Calculated properties

AlN(101̄0) with one NH₂ adsorbed at each top-layer Al site and one H at each top-layer N site, surface N atom (bonded to H and Al, and to Sn of the adsorbate; accepting an H bond from N; level with the adsorbate-free surface's top heavy atom) beside the adsorbed product of the step N-H* + Sn(NMe2)4 → N-Sn(NMe2)3* + HNMe2, coverage 1.08 per nm²
functional: r2SCAN+rVV10
remark: the product may have lower forms
length of the N–H bond: 1.02 Å
length of the N–Al bond: 1.81 Å
length of the N-Sn bond to the adsorbed species: 2.06 Å
H···A hydrogen-bond length (accepted from N): 2.29 Å